Computed values

Q: What does HSEsol give for a neutral Se interstitial in Cd5SSeTe3 (Cm) (30-atom cell)?
A: The calculated largest gap near E<sub>F</sub> is 1.078 eV and the calculated E<sub>gap</sub> (HOMO-LUMO) is 1.078 eV.